PET-MAD-S 1.6 (machine-learned potential) run on Cu6Hf2TaAs6 (space group P-31m) finished: lowest zone-centre optic mode frequency (negative when imaginary) = 48.12 cm-1